First-principles data

Q: What does PBEsol give for HgZn₂SeTe₂ (I4̄m2) (remark: without LO-TO splitting)?
A: The highest phonon wavenumber at q = 0 (without LO–TO splitting) is 191 cm⁻¹.